{"formula": "Cr6GaGe", "sg": "Pm-3, cubic", "case": "Zn_Ga defect, 1/4 substitution", "xc": "r²SCAN", "energy of substitution [eV]": 0.80}
{"formula": "Ta3MoN4", "sg": "P2/m, monoclinic", "case": "C_N defect (next to 1 Mo and 5 Ta), 1/16 substitution", "xc": "PET-MAD-S 1.6 (machine-learned potential)", "energy of substitution [eV]": 0.98}
{"formula": "Y3ScO6", "sg": "R-3, rhombohedral", "case": "P_O defect (site 2 of 2), 1/24 substitution", "xc": "r²SCAN+rVV10", "energy of substitution [eV]": 7.00}
{"formula": "Ti3S5Te", "sg": "P3m1, trigonal", "case": "P_Te defect, 1/4 substitution", "xc": "vdW-DF-cx", "remark": "doubtful: it includes the strain energy of another functional's geometry", "energy of substitution [eV]": 0.52}
{"formula": "KIrS2", "sg": "R3m, rhombohedral", "case": "Se_S defect (site 1 of 2), 1/14 substitution", "xc": "r²SCAN+D3(BJ)", "energy of substitution [eV]": 0.49}
{"formula": "chalcopyrite CuGaSe2", "sg": "I-42d", "case": "Be substituting for Ga, 1 in 10", "xc": "r²SCAN", "energy of substitution [eV]": 0.03}
{"formula": "HfZr3TiN5", "sg": "I4mm, tetragonal", "case": "F_N defect (next to 4 Hf and 2 Zr), 1/25 substitution", "xc": "SevenNet-0 (machine-learned potential)", "energy of substitution [eV]": 0.26}
{"formula": "Cd3Zn5Te8", "sg": "Cm", "case": "Cl substituting for Te (site 6 of 8), 1 in 24", "xc": "SOGGA", "remark": "doubtful: it includes the strain energy of another functional's geometry", "energy of substitution [eV]": 0.21}